[r2SCAN] Mo2Fe3Ge (R-3m): logarithmic volume derivative of the magnetic moment = 0.99, K = 206 GPa
[HSE06] tetragonal CeCdAsN (No. 129): theoretical VBM–CBM gap = 0.8 eV